amorphous In-Ga-Zn oxide (In:Ga:Zn = 5:1:3), O atom (bonded to 1 Ga and 2 Zn; 3.17 Å from the defect) at an O vacancy (charge 0; the missing O was bonded to 1 Ga and 2 Zn; nearest metals Ga at 1.6 Å, Zn at 1.7 Å, Zn at 1.8 Å, In at 3.0 Å and Ga at 3.4 Å) by LAK on r2SCAN geometries (remark: such values missed their lab check; a learned potential made the glass) => quadrupole coupling C_Q of ¹⁷O 4.86 MHz